Calculated properties

Within harmonic transition-state theory on rev-vdW-DF2, the surface reaction N<sub>2</sub>H<sub>4</sub>* + Cl* ⟶ NH<sub>2</sub>NH* + HCl* on the Rh(111) slab (remark: this method missed its lab check on barriers) is found to have a log10 k<sub>fwd</sub> (s⁻¹ per site, unit coverages) at 200 °C of -1.4, a log10 k<sub>fwd</sub> (s⁻¹ per site, unit coverages) at 300 °C of 1.1, a log10 k<sub>fwd</sub> (s⁻¹ per site, unit coverages) at 400 °C of 2.9 and a log10(k<sub>rev</sub>/s⁻¹) at 300 °C, per site at unit coverages of 8.6.

the reaction CH3O* → HCHO* + H* on Ru(0001) was studied in harmonic transition-state theory on r2SCAN+rVV10//rev-vdW-DF2 (remark: the same calculation in rev-vdW-DF2 missed its lab check on barriers), where its log10 of the forward rate constant in s⁻¹ at 200 °C equals 6.7, its log10 of the forward rate constant in s⁻¹ at 300 °C equals 7.7, its log10 of the forward rate constant in s⁻¹ at 400 °C equals 8.5 and its log10(k<sub>rev</sub>/s⁻¹) at 300 °C, per site at unit coverages equals 6.7.

the reaction BF2* → BF* + F* on Mo(111) was studied in harmonic transition-state theory on optB88-vdW//rev-vdW-DF2 (remark: the same calculation in rev-vdW-DF2 missed its lab check on barriers), where its log10 of the forward rate constant in s⁻¹ at 200 °C equals 8.0, its log10 of the forward rate constant in s⁻¹ at 300 °C equals 8.9, its log10 of the forward rate constant in s⁻¹ at 400 °C equals 9.5 and its log10(k<sub>rev</sub>/s⁻¹) at 300 °C, per site at unit coverages equals 4.5.

Within harmonic transition-state theory on RPBE//rev-vdW-DF2, the O-transfer step from adsorbed CCHCH(O)CHC to the Ir(111) surface, CCHCH(O)CHC* → CCHCHCHC* + O* is found to have a log10 of the forward rate constant in s⁻¹ at 200 °C of 8.2, a log10 of the forward rate constant in s⁻¹ at 300 °C of 9.2, a log10 of the forward rate constant in s⁻¹ at 400 °C of 9.8 and a log10(k<sub>rev</sub>/s⁻¹) at 300 °C, per site at unit coverages of 1.0.